First-principles data

Calculations on V4CaRb2O12 (#82) with PBE+U yield a cell volume per atom of 18.9 Å^3/atom.

With PBEsol+U, we obtain for BaSrTi2O6 (Fm-3m) (at 7.5 GPa) a cell volume per atom of 12.0 Å^3/atom.